First-principles data

## C13H14ClN3O3 [P-1]
r2SCAN+rVV10 results
electron band mass: 25.00 m_e